{"compound": "BaPd2P2", "space_group": "I4/mmm", "system": "started as C2/m", "method": "rev-vdW-DF2", "relative energy vs. the P4/mmm polymorph [meV atom⁻¹]": -0.06}